Calculated properties

According to r2SCAN meta-GGA, an O atom (bonded to 2 Ga and 1 Zn; 2.96 Å from the defect) at interstitial H (charge +1; as a hydroxyl; nearest metals Zn at 2.3 Å, Ga at 2.4 Å, Zn at 2.8 Å, Zn at 2.9 Å and Zn at 3.1 Å) in amorphous InGaZnO4 of low density (5.53 g/cm³) (remark: such values missed their lab check; a learned potential made the glass) has a ¹⁷O NMR quadrupolar coupling parameter C_Q of 5.67 MHz and a quadrupolar asymmetry of 0.54.